GGA-PBEsol gives Va_{O}⁰ (next to 2 Zr) in Ba2ZrTiO6 in P4mm, no. 99 (30-atom host supercell) (remark: doubtful) a net spin moment of the cell of 0.427 μB and a largest spin moment on one atom of 0.034 μB.